DFT results

With r²SCAN, we obtain for tetragonal CuAuGa2Se4 (space group I-4) a formation enthalpy of -0.47 eV atom⁻¹.
Calculations on monoclinic ZrSbSe4 (space group C2/m) with r2SCAN+rVV10 yield a PDOS(E_F) of zirconium 4d orbitals per eV per atom of Zr of 0.45, a PDOS(E_F) of antimony 5s orbitals per eV per atom of Sb of 0.37, a PDOS(E_F) of antimony 5p orbitals per eV per atom of Sb of 0.037 and a PDOS(E_F) of selenium 4p orbitals per eV per atom of Se of 0.30.
With r2SCAN+rVV10, we obtain for monoclinic CsTlNpSe3 (space group P21/m) an electric field gradient (EFG) V_zz at cesium nuclei of -12.0 ×10²¹ V/m², a Cs quadrupolar asymmetry parameter η_Q of 0.02, an abs(C_Q) for Cs of 0.994 MHz, a highest Cs NQR frequency of 0.213 MHz, an electric field gradient (EFG) V_zz at thallium nuclei of -7.86 ×10²¹ V/m² and a Tl quadrupolar asymmetry parameter η_Q of 0.24.
Calculations on LaGa (space group Pm-3m) with r²SCAN yield a shear modulus μ of 30.7 GPa, an elastic modulus of 77.9 GPa, a Poisson's ratio ν of 0.27, a ρ_calc of 6.45 g/cc, an incompressibility K of 56.6 GPa and a universal anisotropy of 1.0.
With r²SCAN, we obtain for cubic NbVWMo (space group F-43m) (remark: metallic, and in good metals electrons carry most of the heat) a B/G of 3.54, a speed of sound (longitudinal) of 5.39 km s⁻¹, a transverse elastic wave velocity v_t of 2.44 km s⁻¹, a Debye sound velocity v_D of 2.75 km s⁻¹, a θ_D of 328 K and a minimal lattice thermal conductivity (k_min) of 0.91 W/mK.
With HSE, we obtain for orthorhombic Cu(NH3)2Cl2 (space group Cmcm) a calculated direct gap E_g^dir of 3.45 eV.
With r²SCAN, we obtain for orthorhombic Ca5Ag2Si2 (space group Cmce) an unscreened Drude plasma frequency ħω_p of 1.95 eV, a smallest eigenvalue of the unscreened plasma frequency tensor of 1.84 eV, a lowest plasmon frequency of 11.37 eV, a solar absorptance of an opaque sample of 50 %, a T_vis of a 10 nm film of 36 % and a width of the hyperbolic region of 0.00 eV.
With r²SCAN, we obtain for tetragonal Sc5PdAg4 (space group P4/mmm) a worst-axis resistivity scaling figure of merit ρ_0 × λ of 14.7 ×10⁻¹⁶ Ω m².